Computed values

With r2SCAN, we obtain for Mg6SiO8 (Fm-3m) a lattice thermal conductivity in its best direction at 300 K by the Boltzmann equation in r2SCAN of 17.00 W/(m K) and a rise in the lattice thermal conductivity in r2SCAN at 300 K with one isotope of each element of 3.3 %.
With r2SCAN, we obtain for the (015) face of orthorhombic VW₂B₄ (No. 71) a work function of 4.73 eV.